Calculated properties

CaLaZn (space group I4mm) | SevenNet-l3i5 (machine-learned potential) | minimum optical phonon frequency ω<sub>min</sub> at the Γ point (imaginary modes negative): 80.71 cm-1
Fe2NiSn (space group F-43m) | PET-OMat-S (machine-learned potential) | minimum optical phonon frequency ω<sub>min</sub> at the Γ point (imaginary modes negative): 173.8 cm-1
trigonal C2 Nb3 Si2 V1 (space group P3m1, no. 156) | PBEsol | minimum optical phonon frequency ω<sub>min</sub> at the Γ point (imaginary modes negative): 114.6 cm-1 | phonon resistivity ρ<sub>ph</sub> perpendicular to c at T = 300 K: 23.27 uOhm cm | phonon contribution to the c-axis resistivity at 300 K: 20.88 uOhm cm | e-ph coupling constant: 0.413 | electron mean free path (EMFP) at 300 K: 6.908 nm
trigonal Cd1 Hg5 S2 Te4 (space group P3m1, no. 156) | r2SCAN | minimum optical phonon frequency ω<sub>min</sub> at the Γ point (imaginary modes negative): 13.10 cm-1